Simulation summary

Crystal; Space group; System; Method; Remark; Result; experiment
In4Au; C2/m, #12; -; PBEsol; -; atomic volume 23.8 A^3/atom; -
Hf3Zn2CoGa3; P-6; -; PBEsol; -; heat of formation -0.41 eV/atom; -
Si3CGe2; P3m1, #156; neutral Ge antisite on the Si site (Ge_Si) (next to 3 C and 1 Ge), 24-atom cell; GFN1-xTB (tight binding); -; N(E) within ~0.4 eV of E_F 0.258 states/eV per atom; -
ordered Ti3Ga0.5Al0.5C; P4/mmm, #123; -; PBEsol; -; "a-axis length 4.132 angstrom; cell length c 8.263 angstrom"; -
TiSi; Cmmm, #65; -; PBE; -; "a-axis length 3.638 angstrom; b-axis lattice constant 4.214 angstrom; cell length c 3.812 angstrom; D_calc 4.316 g/cm3; mean nearest-neighbor separation 2.635 angstrom; closest atom–atom distance 2.635 angstrom"; TiSi (Pnma): density 4.21 g/cm³ (X-ray)
ordered Mg0.25Zn0.75O; P3m1, #156; (11-20)-oriented surface, 6.5 Å film; PBEsol; -; ionization potential 5.92 eV; -
SnVS2Se2; -; 2D sheet; PBE; -; "N(E) within ~0.4 eV of E_F 0.556 states/eV per atom; spin polarization near the Fermi level 53.09 %; highest spin moment of any atom 0.985 μ_B"; -
ordered Zr0.5Ti0.5Si; -; thin film exposing the (100) face, about 7 Å thick (on the ordered crystal's own axes), with Ta for the outermost Ti; HSE06; -; calculated energy gap 0.00 eV; -
AlGa3In2N6; P1, #1; Si on the In site (Si_In) (site 1 of 2), 1 in 4; PBEsol; -; "a-axis length 3.241 angstrom; b-axis lattice constant 5.284 angstrom; cell length c 8.579 angstrom; mean distance between the dopant and its 4 nearest neighbours 1.777 angstrom; ΔV/V (per-atom volumes) -3.355 %"; -
ordered Hf0.5Zr0.125Ti0.375S2; P-3m1, #164; -; PBE+D3(BJ); -; "D_calc 4.951 g/cm3; mean nearest-neighbor separation 2.488 angstrom; a-axis length 7.068 angstrom; cell length c 11.33 angstrom; avg. distance from Zr to its 6 NNs 2.542 angstrom; avg. distance from Ti to its 6 NNs 2.446 angstrom"; -
t-Te; -; (0001)-oriented surface, 9.9 Å film; PBE+SOC; -; work function 4.59 eV; Te (P3121): work function 4.7 eV (contact potential)
MoS2; -; neutral S vacancy defect (v_S) in a sheet, 36-atom cell; GFN1-xTB (tight binding); -; "calculated largest energy gap near the Fermi level 0.846 eV; calculated energy gap between occupied and unoccupied states 0.846 eV"; -
MnFeNi2; Pmmm; (110) surface, 4.0 Å film; LDA; not the ground state; work function 4.64 eV; -
NbTa2N3; P-6, #174; neutral Nb vacancy defect (v_Nb), 36-atom cell, from the pure elements; PBEsol; -; energy of formation 4.31 eV; -
In3AlGa2Se4Te2; -; sheet; PBE+SOC; doubtful; ionization potential 5.08 eV; -
ordered Sr0.5Ca0.5Au2O4; I-4, #82; neutral O vacancy defect (v_O) (site 1 of 2), 28-atom cell; HSE06@PBE; -; "calculated largest energy gap near the Fermi level 2.305 eV; calculated energy gap between occupied and unoccupied states 2.305 eV"; -